{"formula": "Cu6Fe2ZrS8", "sg": "P-4m2", "xc": "DFT-r2SCAN", "remark": "not the ground state", "formation energy from the elements [eV/atom]": -0.6}
{"formula": "YAl6BN8", "sg": "P3m1", "xc": "PET-OMat-S (machine-learned potential)", "formation energy from the elements [eV/atom]": -1.2}
{"formula": "Ac2NOCl", "sg": "P3m1", "xc": "SevenNet-l3i5 (machine-learned potential)", "formation energy from the elements [eV/atom]": -2.4}
{"formula": "LiNa2F6", "sg": "P321", "xc": "LAK", "remark": "doubtful: it includes the strain energy of another functional's geometry", "formation energy from the elements [eV/atom]": -1.8}
{"formula": "Ta3W3Mo2", "sg": "Cmm2", "xc": "N12", "remark": "doubtful: it includes the strain energy of another functional's geometry", "formation energy from the elements [eV/atom]": -0.1}
{"formula": "Ru2Pt7", "sg": "P-31m", "xc": "MACE-MPA-0 (machine-learned potential)", "formation energy from the elements [eV/atom]": 0.0}
{"formula": "NbMoTi6", "sg": "P4/mmm", "xc": "DFT-r2SCAN", "formation energy from the elements [eV/atom]": 0.1}
{"formula": "AlB7N8", "sg": "Imm2", "xc": "vdW-DF-cx", "remark": "doubtful: it includes the strain energy of another functional's geometry", "formation energy from the elements [eV/atom]": -1.2}
{"formula": "In4Pd2GaAl", "sg": "P-6m2", "xc": "DFT-r2SCAN", "formation energy from the elements [eV/atom]": -0.2}
{"formula": "BaCaZnP2", "sg": "Cmc2_1", "xc": "PET-OMat-S (machine-learned potential)", "formation energy from the elements [eV/atom]": -1.0}
{"formula": "TaWS2Se2", "sg": "R3m", "xc": "rev-vdW-DF2", "formation energy from the elements [eV/atom]": -0.9}
{"formula": "TaCoNi2", "sg": "P4/mmm", "xc": "OFR2", "formation energy from the elements [eV/atom]": -0.3}
{"formula": "CsIBr6", "sg": "P-1", "case": "initial symmetry P-1", "xc": "DFT-PBEsol", "formation energy from the elements [eV/atom]": -0.7}
{"formula": "Hf2Mo3N4", "sg": "P-3m1", "xc": "RPA@r2SCAN", "formation energy from the elements [eV/atom]": -0.9}
{"formula": "BaAuP", "sg": "I-4m2", "xc": "DFT-HSE06", "formation energy from the elements [eV/atom]": -0.9}
{"formula": "Li6Bi2SC4O16", "sg": "Fd-3", "xc": "DFT-HSE06", "remark": "doubtful: it includes the strain energy of another functional's geometry", "formation energy from the elements [eV/atom]": -1.6}